First-principles data

With r²SCAN, we obtain for trigonal FrK$_{2}$F$_{3}$ (P-3m1) ([0001] axis strained uniaxially by +2.4%) a low-frequency dielectric constant of 7.3.
With GGA-PBEsol, we obtain for tetragonal Cs$_{2}$SbOF$_{5}$ (I4mm) (lattice fixed to that of Cs$_{2}$BiOF$_{5}$) a low-frequency dielectric constant of 8.4.
With r²SCAN, we obtain for monoclinic Ga$_{5}$P$_{3}$As$_{2}$ (C2) a low-frequency dielectric constant of 12.2.
With GGA-PBEsol, we obtain for rhombohedral Rb$_{2}$KAu$_{3}$Bi$_{2}$ (R-3m) (at 2 GPa) (remark: doubtful) a low-frequency dielectric constant of 21.1.
Calculations on monoclinic Pb$_{2}$CdS$_{2}$Se (Cm) ((001) plane strained biaxially by +3%, remaining dimensions unchanged) with GGA-PBEsol (remark: doubtful) yield a low-frequency dielectric constant of 48.6.
With DFT-LDA, we obtain for zinc blende MgSe (biaxially strained by -1.5% in the (001) plane) a low-frequency dielectric constant of 7.1.
Calculations on cubic NaLuRuH$_{6}$ (F-43m) with r²SCAN yield a low-frequency dielectric constant of 12.4.
With GGA-PBEsol, we obtain for orthorhombic MgZn$_{2}$Sn$_{3}$O$_{6}$ (Fmm2) a low-frequency dielectric constant of 10.6.